First-principles data

With GGA-PBEsol, we obtain for Ni₃RuAl₄ (Im-3m, cubic) a mass density of 6.589 g/cm^3, a nearest-neighbor distance averaged over all atoms of 2.507 Å, a unit cell dimension a of 5.790 Å, a Ru–neighbour distance averaged over the 8 closest atoms of 2.507 Å and a Ni–neighbour distance averaged over the 8 closest atoms of 2.507 Å.
With PET-OMat-S (machine-learned potential), we obtain for TaVN (P4/nmm, tetragonal) (remark: without LO-TO splitting) a highest optical phonon frequency at Γ of 556 cm-1.
Calculations on a sheet of Fe6SSe5 (Pm) (2 layers) with LDA (remark: doubtful) yield an E_vac − EF of 4.31 eV.
Calculations on ScAgS₂(11-20) (R3m, rhombohedral) (7.4 Å thick film) with RPBE yield a computed minimum direct band gap of 1.739 eV.
With SevenNet-0 (machine-learned potential), we obtain for In substituting for Al (site 5 of 5) in WMoAl10 (P312) (1 in 30) a substitution energy E_sub of 1.07 eV.
Calculations on TiAs₂ (Pnnm, orthorhombic) with GGA-PBEsol yield a formation enthalpy of -0.71 eV/atom.
With PET-OMAD-S (machine-learned potential), we obtain for AgAu₄CuSn₆ (R3, rhombohedral) a Hill-averaged shear modulus GH of 23.05 GPa, an E_Hill of 63.25 GPa, a max. Γ phonon freq. (computed cell) of 195.1 cm-1, a ν (Hill average) of 0.372, a polycrystalline longitudinal elastic wave velocity vl of 3.264 km s⁻¹ and a polycrystalline transverse sound velocity of 1.474 km s⁻¹.
Calculations on a (010) film of HfSnO₄ (~10 Å slab cut parallel to {110} of the tetragonal parent structure, with Se occupying the outermost O sites) with GGA-PBE yield a computed energy gap of 0.00 eV.
With rSCAN, we obtain for MgSc₃In₃HfO₁₂ (C2, monoclinic) a computed energy gap of 2.95 eV.
With HSE06, we obtain for SiGe₂N₄ (P2₁/m, monoclinic) a computed energy gap of 4.21 eV.
Calculations on Nb₃B₂ (P4/mbm, tetragonal) with GGA-PBE yield a near-Fermi-level density of states (DOS, window half-width ≈ 0.4 eV) of 0.324 states/eV per atom.
With LDA, we obtain for ordered Si₀.₅Ge₀.₅(11-20) (P-3m1, trigonal) (5.9 Å layer with hydrogen surface passivation) an electron affinity χ of 3.39 eV.
With GGA-PBEsol, we obtain for α-Fe(111) (4.1 Å thick film) a near-Fermi-level density of states (DOS, window half-width ≈ 0.2 eV) of 1.033 states/eV per atom, an electron spin polarization in an energy window around EF of -39.12 % and a highest spin magnetic moment among all atomic sites of 2.882 μB.
With r2SCAN+rVV10, we obtain for FeB-type TiSi(001) (9.9 Å thick film) a near-Fermi-level density of states (DOS, window half-width ≈ 0.2 eV) of 0.772 states/eV per atom.
Calculations on ordered In₀.₅Ga₀.₅Te(11-20) (R-3m, rhombohedral) (8.5 Å thick film) with BLYP (remark: doubtful: it includes the strain energy of another functional's geometry) yield a surface energy per unit area of -0.20 J/m^2.
Calculations on CdSnAs2 (R-3m) with GGA-PBEsol yield a near-Fermi-level density of states (DOS, window half-width ≈ 0.4 eV) of 0.502 states/eV per atom.